DFT results

Within LDA, Ca$_3$Sr$_3$As$_4$P$_2$ in #189 is found to have a DOS within ~0.4 eV of E$_F$ of 0.085 states/eV per atom.
Within PBEsol, Ag$_2$PbSeTe$_2$ in #36 (in the unit cell of Ag$_2$SnSeTe$_2$) is found to have a DOS within ~0.4 eV of E$_F$ of 0.559 states/eV per atom.